1. 3C-SiC (F-43m) with Mn on 3.12% of the C sites (1.5×10²¹ cm⁻³), periodic array of neutral dopants, at the undoped r2SCAN lattice, site symmetry m, no spin-orbit coupling: LAK on r2SCAN geometries (remark: not checked against measurements; another form is close in energy, and other methods may prefer it; the valence band edge is ill-defined) computed mean energy of the third-lowest minority-spin impurity band in the gap (above the valence band edge) 1.62 eV, computed bottom of the third-lowest minority-spin impurity band in the gap (above the valence band edge) 1.53 eV, computed top of the third-lowest minority-spin impurity band in the gap (above the valence band edge) 1.74 eV, filling of the third-lowest minority-spin impurity band in the gap 100 %, share on Mn of the third-lowest minority-spin impurity band in the gap 66 %, share on Mn's neighbors of the third-lowest minority-spin impurity band in the gap 9.0 %